DFT results

crystal  case  theory  remark  s-channel spin population in the atom's projector augmented-wave sphere [electrons]  n_p↑ − n_p↓ within the atomic PAW sphere [electrons]
InGaZnO4 in the amorphous phase  O atom (neighbours Ga at 1.90 Å (which has 4 O), Zn at 2.00 Å (4 O), Zn at 2.06 Å (3 O), Zn at 2.10 Å (4 O); 3.1 Å from the defect) at an O vacancy holding one H (charge 0; as H on metal; the missing O was bonded to 3 In and 1 Zn; nearest metals Zn at 1.8 Å, In at 1.9 Å, In at 2.3 Å, In at 2.3 Å and Ga at 3.5 Å)  LAK on r²SCAN geometries  a learned potential made the glass; it may ionize in a larger cell; this form is never the stable one in HSE06  0.009  0.029